We ran one-shot HSE06 on r2SCAN+rVV10 orbitals and geometries on a slab model of the orthorhombic Pca21 Hf0.5Zr0.5O2 (001) surface (free-standing, 6 cation layers) (polar axis c, Hf and Zr in alternate planes, with 1 H2O taken up on each face and 1 × (H⁺ taken off on the positive face and H⁺ added on the negative face) per 26 Å² cell) (remark: not checked against measurements; rough, as the bare film leaves this phase) and found that its energy change per cell on H2O uptake, relative to the bare film (negative if favourable) is -2.017 eV.